Relaxed structures from a DFT study of a free-standing 0.47 nm diameter [010] nanowire of PdSi (Pnma); 4 atoms per repeat

They can include metastable forms, forms that only their symmetry keeps from distorting, and reference structures, such as a clean host or a free molecule. Many lattices were held, and may come from another functional.

A wire (2 Pd and 2 Si atoms), relaxed in PBEsol:
4
Lattice="3.4497 0 0 0 14.7 0 0 -7.35 12.7306" pbc="T F F"
Pd 0.862 3.876 5.319
Si 2.587 5.291 5.848
Si 0.862 2.059 6.883
Pd 2.587 3.473 7.412

A wire (2 Pd and 2 Si atoms), relaxed in r2SCAN:
4
Lattice="3.4497 0 0 0 14.7 0 0 -7.35 12.7306" pbc="T F F"
Pd 0.862 3.877 5.313
Si 2.587 5.295 5.847
Si 0.862 2.055 6.883
Pd 2.587 3.473 7.418
